Computed values

compound	symmetry	system	method	remark	result
ZrIrAs	P4/nmm	-	OFR2	-	volume 20 Å³/atom
monoclinic W3MoN4	Cm, no. 8	-	DFT (PBEsol)	-	density of states within about 0.4 eV of the Fermi level 0.525 states/eV per atom
rhombohedral Co3Pt2Fe3	R-3m, no. 166	-	SCAN+rVV10	-	calculated band gap 0.0 eV
tetragonal Y2InGa	P4/mmm, no. 123	-	hybrid DFT (HSE06)	doubtful: it relaxed to a cell whose proportions differ from the given one's by over 8%	volume 25 Å³/atom
DyLuNi2Ga4	Amm2	-	MACE-MPA-0 (machine-learned potential)	not the ground state	shear modulus (Hill average) 47.29 GPa; Young's modulus (Hill average) 121.2 GPa; Poisson's ratio (Hill average) 0.281; longitudinal speed of sound in a polycrystal 4.150 km/s; transverse speed of sound in a polycrystal 2.288 km/s; elastic Debye temperature 296.1 K
orthorhombic B5N4Sb	Imm2, no. 44	at the lattice parameters of B5N4As	GFN1-xTB (tight binding)	-	density of states within about 0.2 eV of the Fermi level 0.186 states/eV per atom
KZn2I5	C2	-	DFT (r2SCAN)	-	hole mass (harmonic mean over directions) 0.935 m_e
V3W2C2N3	R3m	-	DFT (PBEsol)	-	volume 9 Å³/atom